DFT results

Cd3STe2 (Imm2), (010) surface, 13.3 Å film; HSE06; IP 5.84 eV
AsPdY, (100) slab, about 14 Å thick, orientation given in the ordered crystal's axes, with lutetium in place of the outermost yttrium; HSE06; DOS within ~0.2 eV of EF 0.166 states/eV per atom
Sn7Ge2Si7 (P2), neutral Sn vacancy (site 1 of 5), 32-atom cell, from the pure elements; rev-vdW-DF2 (remark: doubtful: it includes the strain energy of another functional's geometry); ΔEf 1.47 eV
AgFO (No. 12); r2SCAN; DOS within ~0.2 eV of EF 0.728 states/eV per atom
ordered Ba0.8Sr0.2Zn (No. 123); HSE12s; calculated energy gap 0.00 eV
Cu2NiSi (No. 119), point defect Cu(Ni)⁰, 32-atom cell, μi = μi(pure element); HSE06 (remark: doubtful: it includes the strain energy of another functional's geometry); ΔEf 0.55 eV
Au3Cu7Ga4 (No. 2), point defect Au(Ga)⁰ (next to 4 Au and 6 Cu), 28-atom cell, μi = μi(pure element); PET-OMat-S (machine-learned potential); ΔEf 0.22 eV
CoFeMn2N4 (No. 82), point defect Cu(Co), 1-in-4 replacement; HISS; DOS within ~0.4 eV of EF 0.203 states/eV per atom
SbVZr, (100) slab, about 8 Å thick, orientation given in the ordered crystal's axes, with phosphorus in place of the outermost antimony; PBEsol (remark: doubtful); WF 3.85 eV
ErMn2Si2 (No. 139); r2SCAN (remark: doubtful: it includes the strain energy of another functional's geometry); formation energy from the elements -0.58 eV per atom
O12W4Zr (No. 139), point defect Nb(W), 1-in-8 replacement; vdW-DF2; energy of substitution -2.28 eV
AuGaZr (No. 216); PET-OMat-S (machine-learned potential); V/N 20.9 A^3/atom
Ta15W (No. 221), vanadium substituting for Ta (site 1 of 4), 1-in-30 replacement; rev-vdW-DF2 (remark: doubtful: it includes the strain energy of another functional's geometry); energy of substitution 0.30 eV
In2Pt, (101) slab, thickness of about 11 Å, with substitution of the outermost In by Al; HSE06 (remark: doubtful); DOS within ~0.2 eV of EF 0.413 states/eV per atom
post-perovskite magnesium metagermanate (No. 63), point defect Ga(Mg), 1-in-6 replacement; r2SCAN; unit-cell edge length a 2.831 Å; b 9.414 Å; c 7.010 Å; mean distance between the dopant and its 8 nearest neighbours 2.306 Å; relative change in volume per atom 2.748 %
GaNSc2Zr (No. 123), point defect v(Zr)⁰, 30 atoms per supercell; HSE06; DOS within ~0.4 eV of EF 0.382 states/eV per atom